Computed values

NiW (Pm-3m, No. 221) by r2SCAN meta-GGA -> ΔE_f 0.40 eV per atom